Computed values

When the (100) face of AgCu2AuSn2 (I4mm) (6.2 Å film) is calculated with GGA-PBEsol, the electronic DOS in a window of about ±0.2 eV centered on the Fermi energy is 0.329 states/eV per atom.